First-principles data

When an ordered monolayer of the thiol C11H24S (R-SH → RS* + ½ H2, R = undecyl) on clean RuAl(110) (5.32 molecules per nm², 2 per cell) is calculated with BEEF-vdW on rev-vdW-DF2 geometries (remark: not checked against measurements; r2SCAN+rVV10's magnetism here may be an artefact), the grafting energy per molecule from the vapour onto the ungrafted surface (favourable when negative) is -2.20 eV and the work function of the unfunctionalized surface is 4.91 eV.

We ran rev-vdW-DF2 on an ordered monolayer of the thiol C11H25NS (R-SH → RS* + ½ H2, R = 11-aminoundecyl) on bare Cu(100) (5.26 molecules per nm², 2 per cell) (remark: not checked against measurements; without the metal adatoms that real thiolates bind) and found that its grafting energy per molecule from the vapour onto the ungrafted surface (favourable when negative) is -2.39 eV and its SAM formation energy per area vs the unfunctionalized surface and gas-phase precursor (favorable when negative) is -12.6 eV/nm².